Computed values

β-Ga2O3 (space group C2/m), Rh on Ga's site, charge +1, spin 1/2, on the Ga site with 6 O at a mean 2.00 Å, about Cs symmetry, nucleus: O with 3 Ga at 1.90 to 2.13 Å and 1 Rh at 1.98 Å, 1.98 Å from the atom with the most spin by DD-PBE0 on HSE06 geometries -> isotropic hyperfine interaction with the oxygen-17 nucleus -1.26 MHz, anisotropic part b of the ¹⁷O hyperfine interaction (A∥ = a<sub>iso</sub> + 2b) -5.38 MHz, spin-up minus spin-down electron count in the atom's Voronoi cell 0.021 electrons
cation-codoped polar orthorhombic ZrO<sub>2</sub> containing Ba (6.25% of cation sites) and Ta (12.5% of cation sites), stress-free, one quasi-random Zr26Ta4Ba2O64 cell, lowest unconstrained path found for polarization reversal in 32 formula units by PBEsol (remark: not checked against measurements) -> polarisation switching barrier 9.4 meV per formula unit
diamond (C), complex formed by interstitial carbon and sulfur at a substitutional site, charge +1, spin 1/2, about C1 symmetry, nucleus: C with 4 C at 1.49 to 1.56 Å, 2.22 Å from the atom with the most spin by HSE06 -> A<sub>iso</sub>(¹³C) 34.2 MHz, b(¹³C) (where A∥ = a + 2b) 3.54 MHz, spin-up minus spin-down electron count in the atom's Voronoi cell 0.029 electrons, net s-electron spin within the atom's projector augmented-wave sphere 0.005 electrons, spin-up minus spin-down p occupation in the atom's PAW sphere 0.015 electrons
amorphous Ga-Zn oxide (Ga:Zn = 1:1), O atom (neighbours Ga at 1.88 Å (which has 5 O), Ga at 1.89 Å (4 O), Zn at 1.95 Å (5 O), Zn at 2.47 Å (5 O)), defect-free, quenched sample 7, 1 eV broadening, energy scale calibrated to ZnO's measured peak by r²SCAN with half a core hole (remark: not checked against measurements; a learned potential made the glass) -> σ<sub>peak</sub> (O K-edge absorption, 1st of 2 peaks) 1.04 Mb, O K-edge XAS intensity at the top of peak 2 of 2 (as a cross section) 1.02 Mb
reaction Ti(N(CH3)2)2Cl2* → Ti(N(CH3)2)2Cl* + Cl* on Al-terminated Al3Ti(110) precovered with 8.6 C per nm², 1.4 nm² cell by optB88-vdW//rev-vdW-DF2 (remark: the same calculation in rev-vdW-DF2 missed its lab check on clean surfaces' barriers; the surface itself rearranges; the layer rearranges into a higher form than its reference, and a lower one may exist; an adsorbed state may be short-lived; the layer rearranges into a lower form than its reference; the layer has a lower arrangement that the search missed; the barrier may be too high, as the path starts above the reactants' lowest state; counts from the reactant's rearranged layer; may include a further rebuilding of the surface; the barrier may be too low, as DFT didn't follow the whole path) -> reverse activation barrier from the separately adsorbed products 1.32 eV
reaction of SnCl<sub>2</sub> with CH<sub>3</sub>CH<sub>2</sub>OH to form Sn(CH<sub>3</sub>CH<sub>2</sub>O)Cl and HCl in the gas phase by CCSD(T)//ωB97X-D3(BJ) -> enthalpy of reaction at 298 K 40.9 kJ mol⁻¹
cubic Sc<sub>2</sub>O<sub>3</sub>, complex formed by substitutional zirconium on the scandium site and substitutional nitrogen on the oxygen site, charge -2, on the Sc site with 6 O at 2.08 to 2.16 Å by r2SCAN -> net Bader charge of one oxygen atom located 2.8 Å from the centre of the defect -1.39 e, net Bader charge of one oxygen atom located 3.2 Å from the centre of the defect -1.39 e, net Bader charge of one oxygen atom located 3.3 Å from the centre of the defect -1.38 e, mean Bader charge on 2 O atoms at 3.4 Å from the defect centre -1.38 e, net Bader charge of one scandium atom located 3.5 Å from the centre of the defect 2.06 e, mean Bader charge on 2 Sc atoms at 3.6 Å from the defect centre 1.91 e
cubic GaAs, substitutional tin on the arsenic site, charge 0, spin 1/2, about C1 symmetry, nucleus: Ga with 3 As at 2.45 to 2.46 Å and 1 Sn at 2.54 Å, 2.54 Å from the atom with the most spin by HSE06 (remark: probably depends on the cell's size; sensitive to the k-mesh) -> spin-up minus spin-down electron count in the atom's Voronoi cell 0.001 electrons, net s-electron spin within the atom's projector augmented-wave sphere -0.003 electrons, spin-up minus spin-down p occupation in the atom's PAW sphere -0.004 electrons, integrated d spin density inside the atomic PAW sphere 0.005 electrons
AlN(10-10) with one NH<sub>2</sub> on each surface Al atom and one H on each surface N atom, N atom (in H7N3Ta; bonded to 3 H and Ta) of the adsorbed product of the step N-H* + N-Ta(NH2)4* → (N)2Ta(NH2)3* + NH3 (earlier: TaCl5 binds at N-H and loses Cl as HCl, then NH3 replaces the grafted group's Cl with NH2, releasing HCl (four times)), coverage 1.08 per nm² by PBEsol ΔSCF on r²SCAN+rVV10 geometries (remark: its lab check passed, but had no case like this; one NH2 had gained or lost an atom beforehand, which the equation doesn't show; the product may have lower forms) -> binding energy E<sub>b</sub> of the nitrogen 1s level with respect to the vacuum level of the surface without adsorbates (calibrated to one measured line) 405.29 eV, N 1s core-level shift with respect to the substrate line 4.35 eV
a regular Si-Si bond with added Cl near the interface of SiO2 on Si(001) (model 2), 1.9 Å into the Si from interface 1 by r2SCAN (remark: one site in one model; the defect moves or rebonds away from this site; its rebonding leaves an atom further out short of a bond; not checked against measurements) -> Cl binding energy at fixed charge state q = 0 (free-atom reference, positive = bound) 1.83 eV
Ta substituting for Al at the Σ11 (113)[1-10] symmetric tilt grain boundary of L1₂ Al<sub>3</sub>Sc, 0.9 solute atoms per nm² by PBEsol (remark: not checked against measurements) -> energy of segregation from the same kind of site in bulk Al<sub>3</sub>Sc to the most stable site (negative if bound) -0.30 eV
HI adsorbed on Ir(111) with an Cl precoverage of 7.8 nm⁻², 1.03 nm² cell by r²SCAN+rVV10//rev-vdW-DF2 (remark: the same calculation in rev-vdW-DF2 missed its lab check on clean surfaces; the layer rearranges into a higher form than its reference, and a lower one may exist; an adsorbed state may be short-lived; the search may have missed a lower arrangement of the layer) -> adsorption energy penalty vs. the clean surface (positive = weaker binding) 0.36 eV